Simulation summary

We ran GGA-PBEsol on trigonal Sc2O3 (scandium sesquioxide) (space group P-3m1) and found that its average electron effective mass is 0.92 m_e.